First-principles data

* solid Nd(C12H22NO2)3 (C12H22NO2 has SMILES CCC(C=C([O-])C(C)(C)C)=NCCOC), molecular crystal, space group P-1, 2 formula units per primitive cell: rev-vdW-DF2 (remark: this method missed its lab check on differences between like compounds; this functional's sublimation energies depend on the pseudopotentials) sublimation energy at 0 K without ZPE 186.0 kJ/mol, Δ_subH at 298 K (approximated by static Δ_subE − 2RT) 181.0 kJ/mol, ΔE (crystal → unrelaxed gas-phase molecules) 200.9 kJ/mol, negative of the intramolecular strain energy in the crystal -14.9 kJ/mol
* solid Al2Cu2(OtBu)8, molecular crystal, space group P-1, Z = 1 in the primitive cell: PBE0-D4//rev-vdW-DF2 (remark: the same calculation in rev-vdW-DF2 missed its lab check on differences between like compounds; the crystal's bond lengths may be wrong, to judge by measurements) sublimation energy at 0 K without ZPE 139.3 kJ/mol, Δ_subH at 298 K (approximated by static Δ_subE − 2RT) 134.3 kJ/mol, DFT-D4 dispersion term in the electronic sublimation energy 176.8 kJ/mol
* sublimation Zr2(C8H13O3)2(OiPr)6(s) → Zr2(C8H13O3)2(OiPr)6(g) (C8H13O3 has SMILES CC([O-])=CC(=O)OC(C)(C)C), P-1 phase, molecular solid, 2 formula units in each primitive cell: r²SCAN+rVV10//rev-vdW-DF2 (remark: the same calculation in rev-vdW-DF2 missed its lab check on differences between like compounds) sublimation energy at 0 K without ZPE 190.7 kJ/mol, latent heat of sublimation at 298 K 187.7 kJ/mol
* the sublimation Al(tmeda)H3(s) → Al(tmeda)H3(g), chain structure, space group P21/c, 4 formula units per primitive cell: rev-vdW-DF2 (remark: this method missed its lab check on differences between like compounds; this functional's sublimation energies depend on the pseudopotentials) sublimation energy at 0 K without ZPE 120.6 kJ/mol, latent heat of sublimation at 298 K 113.3 kJ/mol
* solid Ti(C11H19O4)2(NEt2)2 (C11H19O4 has SMILES CC(C)(C)OC(=O)C=C([O-])OC(C)(C)C), molecular solid with P-1 symmetry, 4-formula-unit primitive cell, idealized ordered version of a disordered crystal: r²SCAN+rVV10//rev-vdW-DF2 (remark: the same calculation in rev-vdW-DF2 missed its lab check on differences between like compounds) sublimation energy at 0 K without ZPE 164.4 kJ/mol, Δ_subH at 298 K (approximated by static Δ_subE − 2RT) 159.5 kJ/mol
* sublimation 1/2 In2(CH2SiMe3)4(OiPr)2(s) → InC11H29OSi2(g) (CH2SiMe3 has SMILES C[Si](C)(C)[CH2-]), P-1 phase, molecular solid, 2 formula units in each primitive cell: r²SCAN+rVV10//rev-vdW-DF2 (remark: the same calculation in rev-vdW-DF2 missed its lab check on differences between like compounds) sublimation energy at 0 K without ZPE 188.6 kJ/mol, Δ_subH at 298 K (approximated by static Δ_subE − 2RT) 183.7 kJ/mol
* solid Ru(C5H4Br)(C5H5) (C5H4Br has SMILES Brc1ccc[cH-]1), P21/m phase, molecular solid, 2 formula units in each primitive cell: PBE0-D4//rev-vdW-DF2 (remark: the same calculation in rev-vdW-DF2 missed its lab check on differences between like compounds) sublimation energy at 0 K without ZPE 89.1 kJ/mol, latent heat of sublimation at 298 K 83.8 kJ/mol, DFT-D4 dispersion term in the electronic sublimation energy 97.7 kJ/mol
* sublimation 1/2 In2(C6H14NO)2(Me)4(s) → InC8H20NO(g) (C6H14NO has SMILES CNCC(C)(C)C[O-]), hypothetical P21/c molecular crystal with 2 formula units in the primitive cell, packing taken from the Al analog: r²SCAN+rVV10//rev-vdW-DF2 (remark: the same calculation in rev-vdW-DF2 missed its lab check on differences between like compounds) sublimation energy at 0 K without ZPE 146.9 kJ/mol, Δ_subH at 298 K (approximated by static Δ_subE − 2RT) 141.9 kJ/mol
* solid Au(CNtBu)(CF3) (CF3 has SMILES F[C-](F)F), molecular solid with P21/c symmetry, 8-formula-unit primitive cell, idealized ordered version of a disordered crystal: r²SCAN-D4//rev-vdW-DF2 (remark: the same calculation in rev-vdW-DF2 missed its lab check on differences between like compounds; the crystal's structure is less sure, from a coarse mesh) sublimation energy at 0 K without ZPE 110.2 kJ/mol, Δ_subH at 298 K (approximated by static Δ_subE − 2RT) 105.3 kJ/mol, DFT-D4 dispersion term in the electronic sublimation energy 40.9 kJ/mol
* solid Ga(C8H19Sb)(tBu)3 (C8H19Sb has SMILES C[CH2][Sb]([CH2]C)[C](C)(C)C), P21/c phase, molecular solid, 4 formula units in each primitive cell: r²SCAN-D4//rev-vdW-DF2 (remark: the same calculation in rev-vdW-DF2 missed its lab check on differences between like compounds) sublimation energy at 0 K without ZPE 111.4 kJ/mol, Δ_subH at 298 K (approximated by static Δ_subE − 2RT) 106.5 kJ/mol, DFT-D4 dispersion term in the electronic sublimation energy 80.6 kJ/mol
* solid In(Me)3, P42/n phase, molecular solid, 8 formula units in each primitive cell: rev-vdW-DF2 (remark: this method missed its lab check on differences between like compounds; the crystal has an imaginary mode; this functional's sublimation energies depend on the pseudopotentials) sublimation energy at 0 K without ZPE 68.9 kJ/mol, latent heat of sublimation at 298 K 60.9 kJ/mol, ΔE (crystal → unrelaxed gas-phase molecules) 72.7 kJ/mol, negative of the intramolecular strain energy in the crystal -3.8 kJ/mol
* sublimation 1/8 Li8(OtBu)8(s) → LiC4H9O(g), molecular crystal, space group I-4, Z = 1 in the primitive cell: r²SCAN+rVV10//rev-vdW-DF2 (remark: the same calculation in rev-vdW-DF2 missed its lab check on differences between like compounds; the crystal's structure is less sure, from a coarse mesh) sublimation energy at 0 K without ZPE 224.6 kJ/mol, latent heat of sublimation at 298 K 219.7 kJ/mol
* solid Nb(NMe2)4Cl, hypothetical P21/c molecular crystal with 4 formula units in the primitive cell, packing taken from the Ta analog: r²SCAN-D4//rev-vdW-DF2 (remark: the same calculation in rev-vdW-DF2 missed its lab check on differences between like compounds) sublimation energy at 0 K without ZPE 93.8 kJ/mol, Δ_subH at 298 K (approximated by static Δ_subE − 2RT) 88.8 kJ/mol, DFT-D4 dispersion term in the electronic sublimation energy 55.6 kJ/mol
* solid Ga(C7H9N)Cl3 (C7H9N has SMILES Cc1cncc(C)c1), P-1 phase, molecular solid, 2 formula units in each primitive cell: rev-vdW-DF2 (remark: this method missed its lab check on differences between like compounds; this functional's sublimation energies depend on the pseudopotentials) sublimation energy at 0 K without ZPE 123.7 kJ/mol, latent heat of sublimation at 298 K 116.7 kJ/mol, ΔE (crystal → unrelaxed gas-phase molecules) 131.3 kJ/mol, negative of the intramolecular strain energy in the crystal -7.7 kJ/mol
* solid Hf(C5Me5)(iPr-famd)Cl2, molecular crystal, space group P212121, 4 formula units per primitive cell, hypothetical packing copied from the Zr analogue, an ordered model of a disordered crystal: PBE0-D4//rev-vdW-DF2 (remark: the same calculation in rev-vdW-DF2 missed its lab check on differences between like compounds) sublimation energy at 0 K without ZPE 113.3 kJ/mol, Δ_subH at 298 K (approximated by static Δ_subE − 2RT) 108.4 kJ/mol, DFT-D4 dispersion term in the electronic sublimation energy 112.7 kJ/mol
* sublimation 1/2 In2(dmae)2(Me)4(s) → InC6H16NO(g), molecular crystal, space group Pccn, 4 formula units per primitive cell: r²SCAN-D4//rev-vdW-DF2 (remark: the same calculation in rev-vdW-DF2 missed its lab check on differences between like compounds) sublimation energy at 0 K without ZPE 133.0 kJ/mol, Δ_subH at 298 K (approximated by static Δ_subE − 2RT) 128.0 kJ/mol
* sublimation 1/2 Zn2(C10H24N3O)2(Et)2(s) → ZnC12H29N3O(g) (C10H24N3O has SMILES CN(C)CC([O-])(CN(C)C)CN(C)C), molecular crystal, space group P-1, Z = 1 in the primitive cell: r²SCAN+rVV10//rev-vdW-DF2 (remark: the same calculation in rev-vdW-DF2 missed its lab check on differences between like compounds) sublimation energy at 0 K without ZPE 148.1 kJ/mol, latent heat of sublimation at 298 K 143.9 kJ/mol
* VOF3(s) → VOF3(g), layered P21/c structure, 4 f.u. per primitive cell: PBE0-D4//rev-vdW-DF2 (remark: the same calculation in rev-vdW-DF2 missed its lab check on differences between like compounds; the volume may be wrong, to judge by measurements) sublimation energy at 0 K without ZPE 47.3 kJ/mol, latent heat of sublimation at 298 K 42.8 kJ/mol, DFT-D4 dispersion term in the electronic sublimation energy 35.9 kJ/mol
* sublimation 1/2 Cu2(iPr-guan)2(s) → CuC9H20N3(g), molecular solid, space group C2221, 2 formula units in the primitive cell: r²SCAN-D4//rev-vdW-DF2 (remark: the same calculation in rev-vdW-DF2 missed its lab check on differences between like compounds) sublimation energy at 0 K without ZPE 300.9 kJ/mol, latent heat of sublimation at 298 K 294.2 kJ/mol
* solid Hf(hmds)2Cl2, molecular crystal, space group P212121, 4 formula units per primitive cell, hypothetical packing copied from the Ti analogue: r²SCAN+rVV10//rev-vdW-DF2 (remark: the same calculation in rev-vdW-DF2 missed its lab check on differences between like compounds; the real compound may be bridged, and far less volatile) sublimation energy at 0 K without ZPE 116.1 kJ/mol, Δ_subH at 298 K (approximated by static Δ_subE − 2RT) 111.2 kJ/mol
* solid Zn(C11H22N2PS2)2 (C11H22N2PS2 has SMILES CC(C)P([S-])(=NC(=S)N1CCCC1)C(C)C), molecular solid with P21/c symmetry, 4-formula-unit primitive cell, idealized ordered version of a disordered crystal: r²SCAN+rVV10//rev-vdW-DF2 (remark: the same calculation in rev-vdW-DF2 missed its lab check on differences between like compounds) sublimation energy at 0 K without ZPE 211.1 kJ/mol, Δ_subH at 298 K (approximated by static Δ_subE − 2RT) 206.1 kJ/mol
* solid Ni(S2CNEt2)2, molecular crystal, space group P21/c, 2 formula units per primitive cell: PBE0-D4//rev-vdW-DF2 (remark: the same calculation in rev-vdW-DF2 missed its lab check on differences between like compounds) sublimation energy at 0 K without ZPE 154.9 kJ/mol, latent heat of sublimation at 298 K 151.7 kJ/mol, DFT-D4 dispersion term in the electronic sublimation energy 143.9 kJ/mol
* sublimation Sb2Cl10(s) → Sb2Cl10(g) (SMILES [Cl][Sb-]1([Cl])([Cl])([Cl])[Cl+][Sb-]([Cl])([Cl])([Cl])([Cl])[Cl+]1), P21/c phase, molecular solid, 4 formula units in each primitive cell: rev-vdW-DF2 (remark: this method missed its lab check on differences between like compounds; this functional's sublimation energies depend on the pseudopotentials) sublimation energy at 0 K without ZPE 121.5 kJ/mol, latent heat of sublimation at 298 K 116.5 kJ/mol, ΔE (crystal → unrelaxed gas-phase molecules) 122.1 kJ/mol, negative of the intramolecular strain energy in the crystal -0.7 kJ/mol
* solid Ti(C4H9O)(C6H6NO)2(OiPr) (C4H9O has SMILES CC(C)C[O-], C6H6NO has SMILES [O-]Cc1ccccn1), P21/c phase, molecular solid, 4 formula units in each primitive cell: rev-vdW-DF2 (remark: this method missed its lab check on differences between like compounds; this functional's sublimation energies depend on the pseudopotentials) sublimation energy at 0 K without ZPE 171.1 kJ/mol, Δ_subH at 298 K (approximated by static Δ_subE − 2RT) 166.1 kJ/mol, ΔE (crystal → unrelaxed gas-phase molecules) 181.2 kJ/mol, negative of the intramolecular strain energy in the crystal -10.2 kJ/mol